Computed values

crystal & symmetry & case & functional & result \\
\hline
Tl$_3$Mg$_2$CoF$_9$ & P-3m1 & - & r²SCAN+U & electron density-of-states effective mass 26 m_e; CB effective density of states at 300 K 3.2e+21 cm⁻³; splitting between the lowest CB and the next like-spin CB 0.52 eV; hole eff. mass 7.7 m_e; m$_h$* (DOS) 11 m_e; effective density of states for holes at T = 300 K 9.1e+20 cm⁻³ \\
KFe4HC13O13 & Cc & - & r²SCAN+rVV10 & magnetic moment per atom 0.00 μ_B/atom \\
Er2CuB4O10 & P2_1/c & - & r²SCAN+U & average volume of erbium atoms by Bader partitioning 12.2 Å3; average volume of copper atoms by Bader partitioning 8.9 Å3; average volume of boron atoms by Bader partitioning 1.2 Å3; average volume of oxygen atoms by Bader partitioning 11.4 Å3 \\
Ca2PdPt3Zn4 & P-4m2 & - & r2SCAN & CIELAB lightness L* 84; CIELAB a* (+ red, − green) -2; b* 8; metric chroma C*$_{ab}$ 8 \\
MgMnNiRh & F-43m & - & r²SCAN with spin–orbit coupling & m$_{orb}$(Mn) for M ∥ a 0.010 μ_B; m$_{orb}$(Ni) for M ∥ a 0.029 μ_B; m$_{orb}$(Rh) for M ∥ a 0.003 μ_B \\
La$_2$Ir$_3$AuSb$_4$ & P-4m2 & 193Ir Mössbauer spectroscopy & r2SCAN & average isomer shift relative to Ir metal -0.44 mm/s \\
Li4EuN2 & I4_1/amd & - & r2SCAN & CIELAB lightness L* 50; CIELAB a* (+ red, − green) 5; b* -7; metric chroma C*$_{ab}$ 9 \\
Zr$_4$SiC$_2$ & Cmcm & - & r2SCAN & optical dielectric constant (real part, 633 nm) 7.8; imaginary part of the dielectric function at 633 nm 14 \\
Mg2Pt5CuB2 & P4/mbm & - & r2SCAN & ε″ (interband, 0.5 eV) 76; ε″ (interband, 0.75 eV) 51; ε″ (interband, 1 eV) 43; ε″ (interband, 1.25 eV) 34; ε″ (interband, 1.5 eV) 23; ε″ (interband, 2 eV) 20 \\
ZrMnSb$_2$ & P-3m1 & - & r2SCAN & magnetic moment per atom 1.05 μ_B/atom \\
BaMgPdZn$_2$ & Imm2 & - & r2SCAN & 44 component of the elastic stiffness tensor in Voigt notation 25.5 GPa; 55 component of the elastic stiffness tensor in Voigt notation 22.4 GPa; 66 component of the elastic stiffness tensor in Voigt notation 17.1 GPa \\
Zr3Ir2PtAl3 & P-62m & - & r2SCAN & free-carrier plasma energy without interband screening 3.83 eV; minimum unscreened plasma energy over polarizations 2.06 eV; lowest plasmon energy 16.90 eV; solar-weighted absorptance of an optically thick sample 44 %; daylight transmittance of a 10 nm film 17 %; spectral extent of optical hyperbolicity 0.00 eV \\